Computed values

[optB88-vdW//rev-vdW-DF2] net deposition reaction 5 Ti(N(CH3)2)4(gas) + 6 SiH3Cl(gas) = Ti5Si3(solid) + 3 SiH2Cl2(gas) + 20 CH3NCH2(gas) + 16 H2(gas) (remark: this method missed its lab check, putting depositions too far uphill): electronic contribution to the reaction energy = 27.18 eV, reaction Gibbs energy at 200 °C with all gaseous species at partial pressures of 1 bar = 5.46 eV, reaction Gibbs energy at 300 °C with all gaseous species at partial pressures of 1 bar = 1.67 eV, reaction Gibbs energy at 400 °C with all gaseous species at partial pressures of 1 bar = -2.15 eV